Within r²SCAN, Hf5 N2 (C2/c) is found to have a bulk modulus K of 174 GPa.

Within r²SCAN, Ag6 F12 Tl1 (R3̄) is found to have a bulk modulus K of 65 GPa.

Within r²SCAN, Cs2 Li1 Np3 O12 (R3̄m) is found to have a bulk modulus K of 48 GPa.

Within r²SCAN, Co2 La1 Y1 (Pmc2₁) is found to have a bulk modulus K of 46 GPa.

MgSO4·5H2O (P-1) was studied in r2SCAN+rVV10, where its bulk modulus K equals 28 GPa.

CaTiPt (P4/nmm) was studied in r²SCAN, where its bulk modulus K equals 75 GPa.

B1 O5 P1 Yb1 (P3₂21) was studied in r²SCAN, where its bulk modulus K equals 110 GPa.

Within r2SCAN+rVV10, C16H10O2S (P-1) is found to have a bulk modulus K of 14 GPa.

As1 Fe2 S3 (Pm) was studied in r²SCAN, where its bulk modulus K equals 140 GPa.

Within r²SCAN, SrAl2SiO3N2 (P212121) is found to have a bulk modulus K of 126 GPa.

C7H4N2F2 (P-1) was studied in r2SCAN+rVV10, where its bulk modulus K equals 14 GPa.

Within r²SCAN, C1 Ga1 Sc2 Zr1 (P4/mmm) is found to have a bulk modulus K of 120 GPa.

Within r2SCAN+rVV10, Mo1 Te4 W1 (Cm) is found to have a bulk modulus K of 40 GPa.

Within r²SCAN, Al1 Sr2 Zn2 (Immm) is found to have a bulk modulus K of 34 GPa.

Within r²SCAN, Ba1 Ni1 Si3 (Cmcm) is found to have a bulk modulus K of 79 GPa.

Ga5 Pt1 Zr1 (P4/mmm) was studied in r²SCAN, where its bulk modulus K equals 114 GPa.

Within r2SCAN+rVV10, C₁₂H₁₂CdCl₂N₂O₂ (P1̄) is found to have a bulk modulus K of 23 GPa.

Ag4 Al2 Ba3 (C2/m) was studied in r²SCAN, where its bulk modulus K equals 34 GPa.

Within r²SCAN, ScIrPdSn (F-43m) is found to have a bulk modulus K of 166 GPa.

Ba3 O1 Zn1 (Pm3̄m) was studied in r2SCAN+rVV10, where its bulk modulus K equals 34 GPa.

Within r²SCAN, Au3 Ga1 In2 (Cmcm) is found to have a bulk modulus K of 89 GPa.

Within r2SCAN+rVV10, Sr2Ag4Sb3As (P-4m2) is found to have a bulk modulus K of 64 GPa.

Al1 Ca2 Pt2 (Immm) was studied in r²SCAN, where its bulk modulus K equals 86 GPa.

MnC10O2N8H8 (P-1) was studied in r2SCAN+rVV10, where its bulk modulus K equals 19 GPa.

Within r²SCAN, Rh4 Si5 (P2₁/m) is found to have a bulk modulus K of 197 GPa.

C₁₂H₁₀Cl₂N₂Zn (P1̄) was studied in r2SCAN+rVV10, where its bulk modulus K equals 14 GPa.

Within r²SCAN, Ti4NbBi4 (I4/m) is found to have a bulk modulus K of 61 GPa.

Within r2SCAN+rVV10, Cd1 Na2 S4 Sn1 (I4̄) is found to have a bulk modulus K of 27 GPa.

C₆H₆Cl₂FeN₂S₂ (C2/c) was studied in r2SCAN+rVV10, where its bulk modulus K equals 19 GPa.

Within r²SCAN, Pd1 Tl1 Yb1 (P6̄2m) is found to have a bulk modulus K of 74 GPa.

Ag2 Fe1 Pd4 (R3̄m) was studied in r²SCAN, where its bulk modulus K equals 153 GPa.

Within r²SCAN, La2CuSn4 (Amm2) is found to have a bulk modulus K of 63 GPa.